DFT results

We ran r²SCAN on N on C's site with added H near the interface of nitrided SiO2 on the polar faces of 4H-SiC (3.8 Å into the 4H-SiC from interface 1, the Si face, (0001), of 4H-SiC against nitrided SiO2) (remark: one site in one model; a metastable level in HSE06; its depth differs with its charge; the same calculation in HSE06 missed its lab check) and found that its (+2/+1) charge transition level above the VBM of 4H-SiC is 1.18 eV and its (+1/0) charge transition level above the VBM of 4H-SiC is 0.46 eV.
When a near-interface carbon interstitial in Al$_2$O$_3$/4H-SiC(0001) (d = 4.4 Å on the 4H-SiC side of interface 1 with Al$_2$O$_3$, Si face (0001), bonding 1C+2Si (q = +2), 1C+3Si (q = -2)) is calculated with HSE06 (remark: one site in one model; this method missed its lab check), the (-1/-2) charge transition level above the VBM of 4H-SiC is 2.78 eV, the thermodynamic charge-transition level ε(-1/-2) below the conduction-band minimum of 4H-SiC is 0.35 eV, the thermodynamic charge-state transition energy (-1/-2) measured from the valence band top of amorphous Al$_2$O$_3$ is 4.31 eV and the (-1/-2) charge transition level below the CBM of amorphous Al$_2$O$_3$ is 1.13 eV.